DFT results

Calculations on ordered Zr<sub>0.5</sub>Ti<sub>0.5</sub>Pd in P4/mmm, tetragonal with DFT (PBEsol) yield a density of states within about 0.2 eV of the Fermi level of 0.933 states/eV per atom and a mean Fermi velocity of 3.725 10⁵ m/s.
Calculations on a Hf atom occupying a W lattice site (Hf<sub>W</sub>) in WMnRu<sub>2</sub> in Fm-3m, cubic (sublattice concentration 1/8) with r2SCAN meta-GGA yield a density of states within about 0.4 eV of the Fermi level of 0.420 states/eV per atom, a spin polarisation near the Fermi level of 53.44 %, a net spin moment of the cell of 37.33 μB and a largest spin moment on one atom of 3.843 μB.
Calculations on the (001) surface of GdCrO3 in Pnma (10.5 Å film) with HISS (remark: not the ground state) yield a net moment of 2.00 μB per atom.
With HSE06 hybrid DFT, we obtain for a neutral C interstitial in Ta3Pd in Pm-3n (32-atom cell) a density of states within about 0.4 eV of the Fermi level of 0.696 states/eV per atom.
With TASK, we obtain for WSi<sub>2</sub> (tungsten silicide) in Cmcm, orthorhombic a density of states within about 0.4 eV of the Fermi level of 0.294 states/eV per atom.
Calculations on the (10-11) surface of Mo2Al in P-3m1 (11.0 Å film) with HSE06 hybrid DFT yield a work function of 3.86 eV.
Calculations on LuPdPb in P-62m, hexagonal with DFT (PBEsol) yield a volume of 21.2 Å³ per atom.
Calculations on a Ga atom occupying an In lattice site (Ga<sub>In</sub>) (site 4 of 6) in ordered InP<sub>0.625</sub>As<sub>0.375</sub> in Cm, monoclinic (dopant: Ga, 6.25%) with N12-SX yield a calculated widest gap near the Fermi level of 1.155 eV and a calculated gap between filled and empty levels of 1.155 eV.
With HSE06 hybrid DFT, we obtain for a (111)-oriented surface of Ca<sub>2</sub>RuH<sub>6</sub> in Fm-3m, cubic (16.4 Å thick layer) a surface energy of 0.55 J/m².
With MACE-MPA-0 (machine-learned potential), we obtain for Ti<sub>6</sub>CoCu<sub>5</sub> in C2/m, monoclinic (remark: doubtful: it relaxed to a cell whose proportions differ from the given one's by over 8%) an energy of formation of -0.11 eV per atom.
Calculations on a neutral I antisite on the Cl site (I<sub>Cl</sub>) (1-fold site) in ICl (iodine(I) chloride) in Cm, monoclinic (calculated in a cell of 32 atoms) with r2SCAN+D3(BJ) yield a mean outward shift of the defect site's first shell of neighbours of 0.074 Å and a largest shift of a host atom of 0.320 Å.
With DFT (PBEsol), we obtain for Ag substituting for Au (14-fold site) in Ca3ScAu4 in P4/mmm (1 in 16) a substitution energy of 0.92 eV.
With DFT (PBEsol), we obtain for a Ni atom occupying an Al lattice site (Ni<sub>Al</sub>) (site 3 of 4) in CaY<sub>3</sub>Al<sub>8</sub> in R3m, rhombohedral (sublattice concentration 1/32) a substitution energy of 0.01 eV.
Calculations on a (100) film of LaTaGe (about 8 Å thick (on the ordered crystal's own axes), with Y for the outermost La) with r2SCAN meta-GGA yield a density of states within about 0.2 eV of the Fermi level of 0.750 states/eV per atom.
Calculations on Ta<sub>5</sub>Ru in C2/m, monoclinic with DFT (PBEsol) yield an energy of formation of -0.20 eV per atom.
With HSE12, we obtain for a 2D slab of MoTe<sub>2</sub> (molybdenum(IV) telluride) in P-6m2, hexagonal (2 layers thick) an ionization potential of 5.26 eV. When MoTe2 (P63/mmc) is measured, the ionisation energy is 4.9 eV ((0001) face, photoemission).